Simulation summary

Task: estimate the r²SCAN result for YHSe (P-6m2).
Answer: magnetic moment per atom 0.00 Bohr magnetons per atom

Task: estimate the r2SCAN+rVV10 result for AuK5As2 (P63/mmc).
Answer: magnetic moment per atom 0.00 Bohr magnetons per atom

Task: estimate the r2SCAN+rVV10, averaged at 300 K result for γ-Ag3SI.
Answer: direction-averaged hole mass 1.27 m₀

Task: estimate the r2SCAN+rVV10 result for CaNH (I4mm).
Answer: magnetic moment per atom 0.00 Bohr magnetons per atom

Task: estimate the G0W0@HSE06 result for TiPtO4 (Cmmm) (start: HSE06).
Answer: minimum direct energy gap Eg from HSE06-based G₀W₀ 1.72 eV and G0W0 offset of the lowest direct gap above the band gap (HSE06 starting point) 0.00 eV

Q: What does linear response in PBEsol give for MgRa (Pm-3m)?
A: The total EPC strength is 0.32.

Q: What does r2SCAN+rVV10 give for NaAsTe2 (R-3m)?
A: The formation energy is -0.41 eV per atom.

Task: estimate the anisotropic Eliashberg theory in PBEsol result for Li2Cu3Be (R-3m).
Answer: Tc (aniso. Eliashberg) 0.0 K

Q: What does r²SCAN give for thoreaulite (Ta2SnO6)?
A: The calculated energy gap is 2.44 eV.

Task: estimate the r²SCAN result for I-WCu2S4.
Answer: formation energy -0.47 eV per atom

Q: What does r2SCAN, static, by perturbation theory give for BTeO3F (R3)?
A: The static Kurtz–Perry effective NLO coefficient dKP is 1.84 pm/V and the maximum static SHG coefficient for parallel polarizations is 2.63 pm/V.

Task: estimate the r²SCAN result for Tc3Sb4As3 (Im-3m).
Answer: crystallographic density Dx 8.52 g/cm³, energy relative to competing phases 104 meV per atom, E_coh per atom 3.85 eV per atom and N(EF) 0.49 per eV per atom